Simulation summary

crystal	symmetry	method	result
Mg2Al2Po5	P-3m1, #164	r2SCAN+rVV10	nearest neighbours (Al–Po) 2.62 Å; nearest neighbours (Mg–Po) 2.94 Å
LaCuIn6	P4/mmm	DFT-r2SCAN	nearest neighbours (In–In) 2.68 Å; nearest neighbours (Cu–In) 2.80 Å; nearest neighbours (La–In) 3.65 Å